Computed values

When Be on Ga's site next to interstitial F in wurtzite GaN [P63mc] (charge -1, spin 1/2, about Cs symmetry, nucleus: N with 3 Ga at 1.87 to 1.92 Å and 1 F at 2.05 Å, with the most spin) is calculated with DD-PBE0 on HSE06 geometries, the a_iso(¹⁴N) is 29.5 MHz, the ¹⁴N dipolar HFCC A_dip (A∥ = A_iso + 2A_dip) is 38.1 MHz, the ¹⁴N nuclear quadrupole coupling constant is 3.58 MHz and the net unpaired spin inside the atomic Voronoi polyhedron is 0.748 electrons. We ran r2SCAN+rVV10 on HNMe2 adsorbed on 4H-SiC(000-1), with one H on each top C atom (molecular adsorbate, areal density 1.02 nm⁻²) and found that its deformation energy of the substrate is 0.00 eV, its E_def(adsorbate) is 0.00 eV, its adsorbate-slab interaction energy, excluding deformation energies is -0.31 eV and its ΔEc,nl on adsorption (nonlocal dispersion term) is -0.21 eV. When interstitial H in amorphous In-Sn oxide (In:Sn = 5:1) (155-atom sample no. 6) is calculated with r2SCAN + transition-state theory (remark: a learned potential made the glass; the activation energy is too high, to judge by measurements on In-Ga-Zn oxides), the Ea(D) of the defect (q = +1, 100–400 °C) is 1.13 eV and the log₁₀(D₀ / cm² s⁻¹) for charge state +1, 100–400 °C is -1.1. When interstitial Cl in amorphous In-Ga-Zn oxide (In:Ga:Zn = 5:1:6) (mean over sites, Fermi level at the conduction band minimum, against ½Cl2) is calculated with r2SCAN meta-GGA (remark: a learned potential made the glass; not checked against measurements), the defect formation energy E^f[X^q] for q = -1 is -0.68 eV. We ran HSE06 on r2SCAN geometries on an O atom (bonded to 3 In; 3.49 Å from the defect) at an O vacancy with one H 3.7 Å away (charge -1; as H on metal; the missing O was bonded to 1 In and 2 Ga; the metals nearest to the vacant site are In at 1.5 Å, In at 2.0 Å, In at 2.4 Å, In at 3.3 Å and Ga at 3.3 Å) in amorphous In-Ga oxide (In:Ga = 1:1) (remark: such values missed their lab check; a learned potential made the glass; it may ionize in a larger cell; metals trap two of the electrons, and in HSE06 such forms are almost never as stable as charge +1) and found that its ¹⁷O quadrupole coupling constant (C_Q) is 5.98 MHz. We ran HSE06 hybrid DFT on the Ca_{Hf}–V_{O} center in m-HfO2 (charge +1, spin 1/2, on the O site with 3 Hf at a mean 2.08 Å, about C1 symmetry, nucleus: Hf with 7 O at 2.02 to 2.24 Å, 2.12 Å from the atom with the most spin) (remark: this charge is never the stable one; the isotropic part lacks core polarization) and found that its ¹⁷⁷Hf isotropic hyperfine parameter a_iso is -18.4 MHz and its ¹⁷⁷Hf anisotropic hyperfine parameter b (A∥ = a + 2b) is -0.62 MHz. We ran r2SCAN molecular dynamics on one impact of a neutral 25 eV Ar atom on bare amorphous Al2O3 (incident along the normal, on a line that passes 0.83 Å from O 1.5 Å below the top and 1.21 Å from Al 1.9 Å below the top, slab at 0 K, depths below the host's highest atom, negative above it) (remark: one trajectory, not a mean; a learned potential made the glass) and found that its shortest projectile–atom distance in the 48.3 fs snapshot is 2.13 Å, its shortest projectile–atom distance in the 86.6 fs snapshot is 2.60 Å, its shortest projectile–atom distance in the 136.4 fs snapshot is 2.59 Å, its shortest projectile–atom distance in the 154.8 fs snapshot is 2.68 Å, its shortest projectile–atom distance in the 173.2 fs snapshot is 3.06 Å and its shortest projectile–atom distance in the 206.9 fs snapshot is 3.75 Å. We ran CCSD(T)//ωB97X-D3(BJ) on the gas-phase dissociative electron attachment e⁻ + SiMe3(OAc) → SiMe3⁻ + OAc (remark: not checked against measurements) and found that its thermochemical threshold at 0 K is 4.44 eV. When zirconium at the coincidence-lattice interface of molybdenum (110) with the titanium-terminated (111) face of TiN (solute coverage 1 atom per 0.98 nm², 14:13 coincidence cell, 0.8° rotation, TiN strained 0.2% and -2.7%) is calculated with RPBE (remark: the same calculation in r2SCAN missed its lab check; an idealized interface, with no sites tried inside the TiN), the solute-induced change in the work of separation per solute atom in the Rice-Wang model, solute on the TiN side after fracture (negative = embrittling) is 0.69 eV. When the reaction PH2* + H* → PH* + H2(g) (elimination from an adsorbed fragment; the group's H leaves with the other site's H) at neighbouring atoms of two dimers in one row (Ge-PH2 and Ge-H) on otherwise H-terminated Ge(001)-(2×1) (A = 2.56 nm² per surface cell) is calculated with r2SCAN+rVV10 (remark: not checked against measurements; its electronic state is in doubt; the path's product lies well above the lowest), the E_rxn, adsorbed final state, no desorption is 2.01 eV and the energy cost of desorbing the gaseous product from the surface is 0.02 eV. We ran r2SCAN+rVV10 on the band of the Si-O stretch of OH bonded to Si (mixed with the bend of OH bonded to Si; motion of the slab's own bonds; 6 modes per cell) at the reacting site before the step O-H* + Mo(NMe2)4 → O-Mo(NMe2)3* + HNMe2 on OH-terminated α-cristobalite SiO2(101) with 4.9 single Si-OH groups per nm² (in-plane cell area of 1.6 nm²) (remark: not checked against measurements) and found that its IR intensity per cell with the field normal to the surface is 480 km/mol. When Sc_{Y} in bixbyite Y2O3 (at the Y site with 6 O neighbors (average distance 2.28 Å), spin moment 1 μB in the +1 charge state and 0 μB in the 0 charge state) is calculated with HISS (remark: from an extrapolated curve; such values missed their lab check), the E_rel (q = +1, from the q = 0 geometry) is 1.31 eV and the Huang–Rhys factor for lattice relaxation after the charge-state change 0 → +1, evaluated in charge state +1 is 35.